According to AM05, HfSnSe2S2 in No. 8 has a hole mass (harmonic mean over directions) of 0.296 m_e.